First-principles data

* NO adsorbed on α-cristobalite SiO2(101) with 2.4 OSiMe3 and 2.4 OH per nm², coverage 0.61 per nm², intact: rev-vdW-DF2//r2SCAN+rVV10 (remark: not checked against measurements; one of several forms of this termination; at best metastable, as a reacted form is lower in r2SCAN+rVV10) adsorption energy (negative if bound) -0.23 eV